formula, case, functional, remark, C_Q (e²qQ/h) of ⁷¹Ga [MHz]
"a-InGaZnO4 (low density, 5.53 g/cc)", "Ga atom (bonded to 4 O at 1.82 to 1.87 Å) (the higher in coupling of 2 such), defect-free, quenched sample 2", HSE06 on r²SCAN geometries, such values missed their lab check; a learned potential made the glass, -12.7